At the ωB97X-D3(BJ) level, the gas-phase conversion of IrCl3 to Ir(NH2NH)Cl2 via protonolysis by N2H4 with release of HCl shows a reacting Ir-Cl bond length in reactant 1 of 2.18 Å, a Mayer bond index for the Ir-Cl bond that reacts in the first reactant of 1.14, an Ir Hirshfeld charge (first reactant) of 0.28 e, a separation between the H and N atoms of the second reactant's reacting bond of 1.02 Å and a Mayer bond order of the reacting H-N bond in the second reactant of 0.99.